compound & case & method & remark & nuclear quadrupole coupling constant C_Q of ¹⁷O [MHz] & EFG asymmetry parameter η \\
\hline
InGaZnO4 in the amorphous state & O atom (of a hydroxyl; neighbours Zn at 2.06 Å (which has 4 O), Zn at 2.07 Å (4 O), In at 2.24 Å (6 O); H at 0.969 Å; 0.97 Å from the defect) at interstitial H (charge -1; as a hydroxyl; nearest metals Zn at 2.6 Å, Zn at 2.7 Å, In at 2.7 Å, In at 2.9 Å and Zn at 3.4 Å) & LAK on r2SCAN geometries & such values missed their lab check; a learned potential made the glass; it may ionize in a larger cell; metals trap two of the electrons, and in HSE06 such forms are almost never as stable as charge +1 & -6.32 & 0.25 \\